DFT results

According to DFT-PBEsol, a neutral Sc vacancy in O7 Sc2 Si1 Ti1 (Cm) (33-atom cell, μ_i = μ_i(pure element)) has an E_form of 14.03 eV.
According to DFT-PBEsol, a neutral Zr vacancy in ZrTiN (Cmmm) (24-atom cell, from the pure elements) has an E_form of 4.21 eV.
According to DFT-r2SCAN, a neutral N vacancy (site 2 of 2) in C1 Hf1 N2 Ti2 (Imm2) (30-atom cell, μ_i = μ_i(pure element)) has an E_form of 3.01 eV.
According to DFT-PBE, a neutral Y vacancy in M'-yttrium orthotantalate (24-atom cell, μ_i = μ_i(pure element)) has an E_form of 14.19 eV.
According to DFT-PBEsol, neutral antisite In on the Y sublattice (site 3 of 3) in In1 N6 Sc2 Y3 (Pmm2) (24-atom cell, μ_i = μ_i(pure element)) has an E_form of 3.96 eV.
According to DFT-PBEsol, a neutral Al-on-In antisite (site 2 of 2) in InAlBN3 (Cm) (36-atom cell, from the pure elements) has an E_form of -3.09 eV.
According to MACE-MPA-0 (machine-learned potential), a neutral Al vacancy (next to 6 Al, 2 Rh and 6 Ru) in Ru2RhNiAl4 (Pmm2) (32-atom cell, from the pure elements) has an E_form of 3.66 eV.
According to DFT-PBE, neutral antisite Sn on the S sublattice (next to 3 Sn) in Hf1 S2 Se2 Sn1 (P3m1) (24-atom cell, μ_i = μ_i(pure element)) (remark: doubtful: it includes the strain energy of another functional's geometry) has an E_form of 1.85 eV.
At the DFT-PBE level, a neutral Si vacancy (site 1 of 2) in ordered Sn0.5Ge1.5SiN4 (Pm) (28-atom cell, μ_i = μ_i(pure element)) shows an E_form of 10.65 eV.
According to DFT-r2SCAN, a neutral O vacancy (4-fold site) in ordered Hf0.25Zr0.5Ti0.25O2 (I-42m) (24-atom cell, μ_i = μ_i(pure element)) (remark: doubtful: it includes the strain energy of another functional's geometry) has an E_form of 5.99 eV.
At the DFT (LDA) level, a neutral Na vacancy (10-fold site) in Mn1 N2 Na4 S1 (P4/mmm) (32-atom cell, μ_i = μ_i(pure element)) (remark: doubtful: it includes the strain energy of another functional's geometry) shows an E_form of 0.64 eV.
According to PBE+D3, a neutral P vacancy (next to 4 Ga) in Al1 As4 Ga5 P2 (R3) (24-atom cell, μ_i = μ_i(pure element)) (remark: doubtful: it includes the strain energy of another functional's geometry) has an E_form of 3.23 eV.
At the optB88-vdW level, neutral antisite Pt on the Ti sublattice in Hf1 Pt1 Se6 Ti1 (P3m1) (36-atom cell, μ_i = μ_i(pure element)) (remark: doubtful: it includes the strain energy of another functional's geometry) shows an E_form of 2.86 eV.
At the PET-MAD-S 1.6 (machine-learned potential) level, a neutral Al vacancy (next to 6 Al, 3 Nb and 3 Ti) in Al1 C2 Nb2 Ti1 (P3m1) (48-atom cell, μ_i = μ_i(pure element)) shows an E_form of 3.07 eV.
According to SevenNet-0 (machine-learned potential), a neutral W vacancy in NbWS3Se (P3m1) (24-atom cell, from the pure elements) (remark: doubtful: it includes the strain energy of another functional's geometry) has an E_form of 3.65 eV.
At the DFT-PBE level, neutral C at an interstitial site in ordered W0.75Mo0.25 (Cmmm) (W-rich environment, 36 atoms per supercell) shows an E_form of 1.61 eV.
At the PET-OMat-S (machine-learned potential) level, a neutral As vacancy (site 6 of 6) in Al5 As6 In1 (P1) (24-atom cell, μ_i = μ_i(pure element)) shows an E_form of 3.53 eV.
According to DFT-r2SCAN, a neutral Sb vacancy in zinc-blende gallium(III) antimonide (Sb-rich environment, 32 atoms per supercell) (remark: doubtful) has an E_form of 3.19 eV.
At the DFT-r2SCAN level, a neutral Si vacancy (site 4 of 7) in ordered Sn0.125Si0.875C (Pm) (32-atom cell, μ_i = μ_i(pure element)) (remark: doubtful: it includes the strain energy of another functional's geometry) shows an E_form of 7.29 eV.
According to PET-OMat-S (machine-learned potential), a neutral H vacancy in Cs2 F1 H1 (R-3m) (28-atom cell, μ_i = μ_i(pure element)) has an E_form of 0.74 eV.
According to MS2, neutral antisite Ge on the Si sublattice (next to 3 Ge and 1 Si) in ordered Si0.5Ge0.5 (Pmc21) (Ge-rich environment, 24 atoms per supercell) (remark: doubtful: it includes the strain energy of another functional's geometry) has an E_form of 0.00 eV.
According to rev-vdW-DF2, a neutral Mo vacancy (site 2 of 2) in Mo2 S8 Ta1 Ti1 (Pmm2) (24-atom cell, μ_i = μ_i(pure element)) (remark: doubtful: it includes the strain energy of another functional's geometry) has an E_form of 5.34 eV.
According to DFT-PBEsol, a neutral Te vacancy (3-fold site) in CsGdCdTe3 (Cmcm) (36-atom cell, from the pure elements) has an E_form of 2.17 eV.
At the MACE-MPA-0+D3(BJ) (machine-learned potential) level, a neutral P vacancy in wurtzite indium monophosphide (P63mc) (P-rich environment, 36 atoms per supercell) shows an E_form of 1.80 eV.